| Crystal | Symmetry | System | Theory | Remark | Result |
|---|---|---|---|---|---|
| bare amorphous Al2O3 | - | RuO4 adsorbed, 1.11 nm² cell | r2SCAN+rVV10 | one patch of a glass that a learned potential made | adsorption energy of the intact molecule, negative when bound -1.64 eV |
| gas-phase dissociative ionization e⁻ + SiH2(vinyl) → SiH2 + C2H3⁺ + 2 e⁻ | - | - | B2GP-PLYP-D3(BJ)//ωB97X-D3(BJ) | not checked against measurements | thermochemical threshold Eth(0 K) 11.82 eV |
| hydroxylated monoclinic HfO2(-111), with 2.3 terminal OH and 2.3 bridging OH per nm² | - | Hf atom (bonded to O and 11 C, and to O of the surface) of intact adsorbed Hf(MeCp)2Me(OMe), coverage 0.76 per nm² | PBEsol ΔSCF on r2SCAN+rVV10 geometries | its lab check passed, but had no case like this; its calibration, in a metal, may not carry over; less sure for a transition metal in a compound | Hf 4f7/2 core-level binding energy (CLBE, from the surface's pre-adsorption vacuum level, aligned to one measured peak) 20.79 eV |
| amorphous SiO₂ surface with an OH density of 4.1 nm⁻² | - | reaction O-H* + AlMe3 → O-AlMe2* + CH4 (AlMe3 = trimethylaluminium), 1.45 nm² of surface per supercell | HSE06-D3(BJ)//r2SCAN+rVV10 | r2SCAN+rVV10 missed its lab check on barriers; one patch of a glass that a learned potential made; the slab has a lower form | barrier height measured from the adsorbed state 0.22 eV; transition-state energy relative to the separated reactants -0.88 eV |
| am-Ga₂O₃ | - | Ga atom (bonded to 6 O at 1.90 to 2.09 Å) (the higher in coupling of 2 such), quenched sample no. 1, free of defects | DFT-r2SCAN | such values missed their lab check; a learned potential made the glass | gallium-71 quadrupolar coupling C_Q 7.8 MHz; asymmetry parameter η of the electric field gradient tensor 0.55 |
| diamond cubic Si | Fd-3m | Sn on Si's site next to interstitial Si, charge +1, spin 1/2, about Cs symmetry, nucleus: Sn with 5 Si at 2.52 to 2.68 Å, part of the defect, 2.68 Å from the atom with the most spin | r2SCAN on HSE06 geometries | this charge is never the stable one; rough, as it's sensitive to the k-mesh; the isotropic part lacks core polarization | ¹¹⁹Sn isotropic hyperfine parameter -14.8 MHz; anisotropic ¹¹⁹Sn hyperfine coupling constant b (A∥ = a + 2b) -4.28 MHz |
| gas-phase reaction SnMe3(SMe) → SnMe3 + SMe | - | - | a collision-limit estimate on PBE0-D3(BJ) | not checked against measurements | log10 of an upper bound on the high-pressure rate constant in s⁻¹ at 200 °C -14.2; log10 of an upper bound on the high-pressure rate constant in s⁻¹ at 300 °C -8.5; log10 of an upper bound on the high-pressure rate constant in s⁻¹ at 400 °C -4.5 |
| 4H-SiC | P6₃mc | F in an interstitial position paired with O in an interstitial position, polytype 4H, defect charge 0, total spin 1/2, point group close to Cs | DD-PBE0 on HSE06 geometries | this charge is never the stable one | total spin population on the C atoms 0.80 electrons; total spin population on the F atoms 0.04 electrons; total spin population on the O atoms 0.06 electrons; total spin population on the Si atoms 0.11 electrons |